{"formula": "CsKPb2Bi2", "sg": "Cm", "case": "Sn substituting for Bi, 1 in 12", "xc": "r²SCAN", "remark": "doubtful: a label or description may not fit the structure that was computed", "lattice constant a [Å]": 12.26}